[r²SCAN+rVV10] a free-standing (-101) film of 8 cation layers cut from monoclinic (P21/c) Hf0.5Zr0.5O2, Hf and Zr in alternate planes, with 2 H2O taken up on each face per 35 Å² cell (remark: not checked against measurements): mean bond length in cation layer 1 (counted from the surface, mean of both faces) = 2.119 Å, mean bond length in cation layer 2 (counted from the surface, mean of both faces) = 2.135 Å, mean bond length in cation layer 3 (counted from the surface, mean of both faces) = 2.134 Å, mean bond length in cation layer 4 (counted from the surface, mean of both faces) = 2.134 Å
[r²SCAN on r²SCAN+rVV10 geometries] Ir(111)-(2×2) with 0.25 ML of O in fcc sites, C atom (in C9H15Pt; bonded to H, 2 C and Pt; one of 3 alike) of the adsorbed product of the step Pt(MeCp)Me3 → C9H15Pt* + H* (Pt(MeCp)Me3 dissociates at a C-H bond of the ring's methyl), coverage 0.98 × 10¹⁴ cm⁻² (remark: the product may have lower forms): Bader charge of C (ground state) = -0.21 e, Bader charge of C (with the core hole, counting its charge) = -1.22 e, adsorbate's gain of Bader electrons with the core hole (which overstates the charge transfer) = 0.68, range of the initial-state C 1s shifts over the like atoms (highest less lowest) = 0.16 eV
[detailed balance with unit sticking on RPBE//rev-vdW-DF2] CHCCHCCCHCHO* on Ru(10-11) (remark: the same calculation in rev-vdW-DF2 missed its lab check on binding energies): log10 of the desorption rate constant in s⁻¹ (200 °C) = -34.5, log10 of the desorption rate constant in s⁻¹ (300 °C) = -24.7, log10 of the desorption rate constant in s⁻¹ (400 °C) = -17.8
[rev-vdW-DF2 with spin-orbit coupling] 4-layer stack of H-MoTe2 in AbA BcB AbA BcB stacking, site letters run upward, cations lowercase and anions uppercase, doped between two symmetric gate electrodes, Fermi statistics at 300 K, nuclei fixed (remark: not checked against measurements): share of the carriers on layer 1 from the bottom with 0.3×10¹³ electrons per cm² = 0.17, share of the carriers on layer 2 from the bottom with 0.3×10¹³ electrons per cm² = 0.29, share of the carriers on layer 3 from the bottom with 0.3×10¹³ electrons per cm² = 0.40, share of the carriers on layer 4 from the bottom with 0.3×10¹³ electrons per cm² = 0.14, share of the carriers on layer 1 from the bottom with 1×10¹³ electrons per cm² = 0.19, share of the carriers on layer 2 from the bottom with 1×10¹³ electrons per cm² = 0.28
[a collision-limit estimate on ωB97M-V//PBE0-D3(BJ) with Lindemann falloff] the gas-phase reaction WOCl4 → WCl4 + O (remark: not checked against measurements; unsure, as CCSD(T) disagrees): log10 of an upper bound on the rate constant in s⁻¹ (300 °C, in 100 Pa of N2) = -33.0
[CCSD(T)//PBE0-D3(BJ)] gas-phase reaction GeMe3(SMe) → GeMe3 + SMe (remark: not checked against measurements): bond dissociation enthalpy at 298 K = 330.5 kJ/mol
[r2SCAN meta-GGA] wurtzite ZnO (P63mc), Ca migration by the vacancy mechanism, path: the lowest for long-range travel within one plane, on Zn's site, paired with a vacancy of Zn, charge -2 (remark: a rival form or path lies close; it may have changed its form; not checked against measurements): migration barrier at -2% biaxial strain in the (001) plane = 0.944 eV
[LAK on r²SCAN geometries] amorphous In-Ga-Zn oxide (In:Ga:Zn = 5:1:6), O atom (bonded to 2 In and 1 Zn; to 2 In and 2 Zn without the defect; 3.73 Å from the defect) at interstitial H (charge +1; as a hydroxyl; nearest metals Zn at 2.5 Å, Zn at 2.6 Å, In at 2.7 Å, In at 3.0 Å and Zn at 3.3 Å) (remark: such values missed their lab check; a learned potential made the glass): quadrupole coupling C_Q of ¹⁷O = 4.02 MHz